Calculated properties

r2SCAN+rVV10 predicts that the band of the skeletal bend at C bonded to O and Ru (mixed with the skeletal bend at Ru bonded to six C and O; bend of OH bonded to Ru and Si; the 3rd highest in wavenumber of 3 such; one mode per cell) at the reacting site after the step Ru(chd)(CO)3 → Ru(chd)(CO)2* + CO (chd = 1,3-cyclohexadiene) on hydroxylated α-cristobalite SiO$_{2}$(101) (single silanols, 4.9 OH/nm²) (cell area 1.6 nm²) (remark: the product may have lower forms; less sure, as it couples to atoms that were held) has a proportion of the band due to the named motion of 39 %.

r2SCAN+rVV10 predicts that the band of the antisymmetric Al-C stretch of CH3 bonded to Al (one mode per cell) at the reacting site after the step O-SiMe3* + AlMe3 → O-AlMe2* + SiMe4 (earlier: SiMe3(NMe2) binds at O-H and loses NMe2 as HNMe2) on hydroxylated α-Al$_{2}$O$_{3}$(0001) surface with 15.3 bridging OH groups per nm² (cell area 1.4 nm²) (remark: the product may have lower forms; less sure, as it couples to atoms that were held) has a proportion of the band due to the named motion of 55 %.

r2SCAN+rVV10 gives the band of the bend of CH bonded to two C and Ru (mixed with the C-C stretch of CH bonded to two C and Ru; the highest in wavenumber of 7 such; one mode per cell) at the reacting site after the step C5H5* → C5H4* + H* (earlier: Cp is adsorbed alone) on clean (0001) surface of ruthenium (cell area 1.0 nm²) (remark: the product may have lower forms) a proportion of the band due to the named motion of 76 %.

r2SCAN+rVV10 predicts that the band of the antisymmetric deformation of CH3 bonded to three Mo (mixed with the umbrella of CH3 bonded to three Mo; the lower in wavenumber of 2 such; one mode per cell) at the reacting site after the step OMe* → O* + CH3* (earlier: OMe is adsorbed alone) on clean (110) surface of molybdenum (cell area 1.1 nm²) (remark: the product may have lower forms) has a proportion of the band due to the named motion of 79 %.

r2SCAN+rVV10 predicts that the band of the rock of CH2 bonded to two C (mixed with the twist of CH2 bonded to C and Ir; bend of CH bonded to two C and Ru; the higher in wavenumber of 2 such; one mode per cell) at the reacting site after the step Ru(EtCp)2 → C14H17Ru* + H* (Ru(EtCp)2 dissociates at a C-H bond of an ethyl's CH3) on Ir(111) with a (2×2) O adlayer at quarter-monolayer coverage in fcc hollows (cell area 1.0 nm²) (remark: the product may have lower forms) has a proportion of the band due to the named motion of 38 %.

r2SCAN+rVV10 predicts that the band of the Ga-O stretch of O bonded to Ga and W (mixed with the W-O stretch of O bonded to Ga and W; one mode per cell) at the reacting site after the step O-WF5* + H2O → O-WF4(OH)* + HF (earlier: WF6 binds at O-H and loses F as HF) on amorphous InGaZnO$_{4}$ slab bearing 6.9 OH per square nanometer of surface (cell area 1.2 nm²) (remark: one small patch, and a learned potential made the glass; the product may have lower forms; less sure, as it couples to atoms that were held) has a proportion of the band due to the named motion of 72 %.

r2SCAN+rVV10 predicts that the band of the Si-N stretch of NH2 bonded to Si (mixed with the bend of NH bonded to two Si; motion of the slab's own bonds; one mode per cell) at the reacting site after the step N-H* + SiMe2(NMe2)2 → N-SiMe2(NMe2)* + HNMe2 on β-Si3N4(0001) with 6.0 NH2 and 6.0 NH per nm² (1.5 nm² cell) (remark: the product may have lower forms) has a proportion of the band due to the named motion of 41 %.

r2SCAN+rVV10 predicts that the band of the bend of SiH bonded to Ge and two Si (mixed with the bend of SiH bonded to three Si; 2 modes per cell) beside the reacting site before the step SiH2Cl2(g) → SiH2Cl* + Cl* (at two bonded surface atoms (bare Si and bare Ge)) on Si(110) slab with H atoms on the remaining surface sites (cell area 1.3 nm²) has a proportion of the band due to the named motion of 69 %.

r2SCAN+rVV10 gives the band of the twist of BH2 bonded to two Si (mixed with the wag of H bonded to B and Si; one mode per cell) at the reacting site after the step B2H6(g) → BH3* + BH3(g) (at the two atoms of one dimer (bare Si and bare Si)) on otherwise H-terminated Si$_{0.25}$Ge$_{0.75}$(001)-(2×1) (cell area 2.5 nm²) (remark: the product may have lower forms) a proportion of the band due to the named motion of 58 %.

r2SCAN+rVV10 gives the band of the bend of CH bonded to two C and Rh (mixed with the C-C stretch of CH bonded to two C and Rh; the highest in wavenumber of 6 such; 2 modes per cell) at the reacting site before the step C5H5* + H* → CpH (earlier: CpH dissociates at a bond to H) on clean (111) surface of rhodium (cell area 1.0 nm²) a proportion of the band due to the named motion of 63 %.

r2SCAN+rVV10 predicts that the band of the bend of OH bonded to two Hf (mixed with the symmetric Hf-O stretch of OH bonded to two Hf; the 5th highest in wavenumber of 5 such; 2 modes per cell) at the reacting site before the step O-H* + MoO2Cl2 → O-MoO2Cl* + HCl on amorphous HfO$_{2}$ slab bearing 6.7 OH per square nanometer of surface (cell area 1.2 nm²) (remark: one small patch, and a learned potential made the glass; less sure, as it couples to atoms that were held) has a proportion of the band due to the named motion of 68 %.

r2SCAN+rVV10 gives the band of the symmetric Mo-O stretch of O bonded to Mo and two Zr (mixed with the skeletal bend at Zr bonded to seven O; skeletal bend at Zr bonded to six O; one mode per cell) at the reacting site after the step O-H* + MoO2Cl2 → O-MoO2Cl* + HCl on hydroxylated monoclinic ZrO$_{2}$(001) slab carrying 7.5 bridging OH groups per square nanometer (cell area 1.1 nm²) (remark: the product may have lower forms; less sure, as it couples to atoms that were held) a proportion of the band due to the named motion of 24 %.

r2SCAN+rVV10 gives the band of the bend of CH bonded to two C and Ru (mixed with the C-C stretch of CH bonded to two C and Ru; the highest in wavenumber of 6 such; 2 modes per cell) at the reacting site after the step RuCp2 → Ru(C5H5)* + C5H5* on bare W(110) (1.1 nm² cell) (remark: the product may have lower forms) a proportion of the band due to the named motion of 59 %.

r2SCAN+rVV10 gives the band of the rock of CH3 bonded to Si (mixed with the antisymmetric Si-C stretch of CH3 bonded to Si; the 3rd highest in wavenumber of 4 such; 2 modes per cell) at the reacting site after the step SiMe3(NMe2) → SiMe3* + NMe2* on clean InP(110) slab (cell area 1.5 nm²) (remark: the product may have lower forms) a proportion of the band due to the named motion of 51 %.

r2SCAN+rVV10 predicts that the band of the torsion of OH bonded to Si (mixed with the motion of the slab's own bonds; 3 modes per cell) at the reacting site before the step O-H* + HfCl4 → O-HfCl3* + HCl on (0001) face of 4H-SiC with each surface silicon capped by a single OH group (cell area 1.0 nm²) (remark: an idealized termination; less sure, as it couples to atoms that were held) has a proportion of the band due to the named motion of 70 %.

r2SCAN+rVV10 predicts that the band of the rock of CH3 bonded to N (the highest in wavenumber of 4 such; one mode per cell) at the reacting site after the step SiMe3(NMe2) → SiMe3* + NMe2* on bare Cu(110) (1.1 nm² cell) (remark: the product may have lower forms) has a proportion of the band due to the named motion of 79 %.

r2SCAN+rVV10 gives the band of the rock of CH3 bonded to N (the highest in wavenumber of 3 such; one mode per cell) at the reacting site after the step SiMe3(NMe2) → SiMe3* + NMe2* on clean GaN(10-10) slab (cell area 1.0 nm²) (remark: the product may have lower forms) a proportion of the band due to the named motion of 67 %.